## La-doped polar orthorhombic ZrO2 (Pca2₁) with La on 6.25% of cation sites and charge-compensating vacancies on 1.56% of O sites, uniform cation-plane-crossing switching path through Pbcm (oxygen crosses), (111) film, ε_biax = +2%, one quasirandom Zr30La2O63 cell
r2SCAN+rVV10 results
volume per cation site (at the transition state): 34.78 Å³
calculated band gap (at the transition state): 3.87 eV

## zb-GaN:Be,Hf with Be on 25% and Hf on 25% of cation sites, zero stress, one Ga24Be12Hf12N48 special quasirandom structure (SQS)
r2SCAN+rVV10 results
volume per cation site: 22.56 Å³

## antipolar orthorhombic (Pbca) Hf0.5Zr0.5O2 with uncompensated vacancies on 1.56% of the O sites, clamped to the polar phase's (111) plane at 0% biaxial strain, in its own lowest orientation, one quasi-random Hf16Zr16O63 cell
r2SCAN+rVV10 results
volume per cation site: 33.29 Å³
mean in-plane stress (positive if tensile): 1.0 GPa

## AlN in the flat-layer P6_3/mmc-type hexagonal structure (planarity imposed), with Ga on 16.7% and Gd on 16.7% of cation sites, zero stress, one Al32Ga8Gd8N48 special quasirandom structure (SQS)
r2SCAN+rVV10 results
volume per cation site: 22.55 Å³
c/a ratio: 1.295

## Ta/N co-substituted polar orthorhombic ZrO2, Ta at 6.25% of the cation sublattice and N at 3.12% of the anion sublattice, stress-free boundary conditions, one quasirandom Zr30Ta2O62N2 simulation cell, whole-cell polarization switching that swaps polar and spacer layers
r2SCAN+rVV10 results
remark: the band's highest image may be no saddle; another path to the same state is lower
volume per cation site (at the transition state): 36.50 Å³
calculated band gap (at the transition state): 4.24 eV

## Be-doped polar orthorhombic ZrO2 (Pca2₁) with Be on 3.12% of cation sites and charge-compensating vacancies on 1.56% of O sites, Zr31BeO63 SQS (one configuration), (001) film strained biaxially by 0%, collective polarization reversal, o-t-o path
r2SCAN+rVV10 results
volume per cation site (at the transition state): 34.04 Å³
calculated band gap (at the transition state): 4.43 eV

## polar orthorhombic (Pca21) Hf0.5Zr0.5O2 with Ba on 6.25% of the cation sites and compensating vacancies on 3.12% of the O sites, (111) film at 0% biaxial strain, one quasi-random Hf15Zr15Ba2O62 cell, lowest unconstrained path found for polarization reversal in 32 formula units
r2SCAN+rVV10 results
volume per cation site (at the transition state): 34.00 Å³
calculated band gap (at the transition state): 4.33 eV

## rock salt AlN with Be on 25% of the cation sites and Hf on 25% of the cation sites, stress-free, one quasi-random Al24Be12Hf12N48 cell
r2SCAN+rVV10 results
volume per cation site: 18.78 Å³

## Gd/F co-substituted polar orthorhombic HfO2, Gd at 6.25% of the cation sublattice and F at 3.12% of the anion sublattice, stress-free boundary conditions, one quasirandom Hf30Gd2O62F2 simulation cell, whole-cell polarization switching that swaps polar and spacer layers
r2SCAN+rVV10 results
remark: another path to the same state is lower; 4f levels left out
volume per cation site (at the transition state): 35.65 Å³
calculated band gap (at the transition state): 5.50 eV

## wurtzite AlN co-doped with Ca (8.33% of cation sites) and Hf (8.33% of cation sites), (0001) epitaxial film, biaxial strain of +1%, alloy modelled by one Al40Ca4Hf4N48 SQS, spatially uniform P reversal passing through hexagonal BN-like layers
r2SCAN+rVV10 results
volume per cation site (at the transition state): 20.33 Å³
c/a ratio (at the transition state): 1.387
calculated band gap (at the transition state): 2.18 eV

## wurtzite ZnO with Cd on 8.33% of the cation sites, (0001) film at -1% biaxial strain, one quasi-random Zn44Cd4O48 cell, uniform polarization reversal through the layered hexagonal structure
r2SCAN+rVV10 results
volume per cation site (at the transition state): 21.55 Å³
c/a ratio (at the transition state): 1.485
calculated band gap (at the transition state): 1.44 eV

## layered hexagonal (held flat) AlN with Zr on 6.25% of the cation sites and compensating vacancies on 2.08% of the cation sites, clamped to the wurtzite phase's (0001) plane at -2% biaxial strain, one quasi-random Al44Zr3N48 cell
r2SCAN+rVV10 results
volume per cation site: 18.85 Å³
c/a ratio: 1.481
mean in-plane stress (positive if tensile): -42.2 GPa

## Sr-doped polar orthorhombic Hf0.5Zr0.5O2 (Pca2₁) with Sr on 6.25% of cation sites and charge-compensating vacancies on 3.12% of O sites, uniform cation-plane-crossing switching path through Pbcm (oxygen crosses), (111) film, ε_biax = -2%, one quasirandom Hf15Zr15Sr2O62 cell
r2SCAN+rVV10 results
volume per cation site (at the transition state): 32.94 Å³
calculated band gap (at the transition state): 4.01 eV

## polar orthorhombic (Pca21) ZrO2 with La on 3.12% of the cation sites and H on 1.56% of the anion sites, stress-free, one quasi-random Zr31LaO63H cell, uniform polarization reversal with oxygen crossing the cation planes, through Pbcm
r2SCAN+rVV10 results
volume per cation site (at the transition state): 33.39 Å³
calculated band gap (at the transition state): 4.44 eV

## wurtzite Al0.75Sc0.25N with Hf on 6.25% of the cation sites and compensating vacancies on 2.08% of the cation sites, (0001) film at -1% biaxial strain, one quasi-random Al32Sc12Hf3N48 cell, lowest unconstrained path found for polarization reversal in 48 formula units
r2SCAN+rVV10 results
volume per cation site (at the transition state): 22.69 Å³
c/a ratio (at the transition state): 1.539
calculated band gap (at the transition state): 2.74 eV

## Na-doped polar orthorhombic HfO2 (Pca2₁) with Na on 6.25% of cation sites and charge-compensating vacancies on 4.69% of O sites, cell relaxed to zero stress, single Hf30Na2O61 SQS, all units switched together via the tetragonal structure
r2SCAN+rVV10 results
remark: the tetragonal structure is distorted
volume per cation site (at the transition state): 33.40 Å³
calculated band gap (at the transition state): 4.55 eV

## t-phase Hf0.5Zr0.5O2 (P42/nmc) with 18.8% Ho (cation-site basis) and 4.69% compensating O vacancies (O-site basis), zero stress, one Hf13Zr13Ho6O61 special quasirandom structure (SQS)
r2SCAN+rVV10 results
remark: the tetragonal cell is distorted, and is tetragonal only on average; nearer to cubic than to tetragonal
volume per cation site: 33.79 Å³

## NaCl-type AlN with 4.17% B and 4.17% Gd substitution on the cation sublattice, zero stress, one Al44B2Gd2N48 special quasirandom structure (SQS)
r2SCAN+rVV10 results
volume per cation site: 17.24 Å³

## NaCl-type Al0.67Sc0.33N with 8.33% Ca and 8.33% Si substitution on the cation sublattice, zero stress, one Al24Sc16Si4Ca4N48 special quasirandom structure (SQS)
r2SCAN+rVV10 results
volume per cation site: 19.65 Å³

## magnesium-doped wurtzite BeO (16.7% of cation sites), zero external stress, single Be40Mg8O48 SQS cell, concerted ferroelectric switching via layered hexagonal geometry
r2SCAN+rVV10 results
volume per cation site (at the transition state): 16.41 Å³
c/a ratio (at the transition state): 1.715
calculated band gap (at the transition state): 5.97 eV

## magnesium-doped wurtzite ZnS (33.3% of cation sites), zero stress, one Zn32Mg16S48 special quasirandom structure (SQS)
r2SCAN+rVV10 results
volume per cation site: 40.77 Å³
c/a ratio: 1.631
mean internal parameter u: 0.3758

## antipolar orthorhombic Hf0.5Zr0.5O2 (Pbca) with 3.12% of the cations replaced by La and 1.56% of the anions by F, zero stress, one Zr16Hf15LaO63F special quasirandom structure (SQS)
r2SCAN+rVV10 results
volume per cation site: 33.68 Å³

## Sc-doped polar orthorhombic HfO2 (Pca2₁) with Sc on 12.5% of cation sites and charge-compensating vacancies on 3.12% of O sites, (001) film under -2% biaxial strain, one quasirandom Hf28Sc4O62 supercell, lowest of the unconstrained polarization-reversal paths found, 32 f.u. reversed
r2SCAN+rVV10 results
volume per cation site (at the transition state): 32.34 Å³
calculated band gap (at the transition state): 4.52 eV

## polar orthorhombic (Pca21) HfO2 with Pr on 12.5% of the cation sites and compensating vacancies on 3.12% of the O sites, stress-free, one quasi-random Hf28Pr4O62 cell, lowest unconstrained path found for polarization reversal in 32 formula units
r2SCAN+rVV10 results
remark: the polar phase is strongly distorted; 4f levels left out
volume per cation site (at the transition state): 34.39 Å³
calculated band gap (at the transition state): 4.20 eV